DFT results

Within ωB97X-D3(BJ), gaseous W(OH)F4I is found to have a magnitude of the dipole moment of 3.46 D.
Within PBE0-D3(BJ), gaseous Zn(OiPr)2 is found to have a permanent electric dipole moment of 1.53 D, an energy of the highest occupied molecular orbital of -7.41 eV, a calculated HOMO/LUMO gap, ΔEH-L of 6.80 eV, a ZPVE of 513.1 kJ/mol, a S⦵(298 K) of 463 J/(mol K) and a harmonic ν̃ of the most intense IR band of 1193 cm^-1.
gaseous SnCl3(NHiPr) was studied in PBE0-D3(BJ), where its permanent electric dipole moment equals 3.47 D, its energy of the highest occupied molecular orbital equals -7.64 eV, its calculated HOMO/LUMO gap, ΔEH-L equals 5.39 eV, its ZPVE equals 299.8 kJ/mol, its S⦵(298 K) equals 466 J/(mol K) and its harmonic ν̃ of the most intense IR band equals 392 cm^-1.
Within ωB97M-V without VV10//ωB97X-D3(BJ), gaseous Al(iPr)Cl (name: chloro(isopropyl)aluminium) is found to have a permanent electric dipole moment of 2.24 D.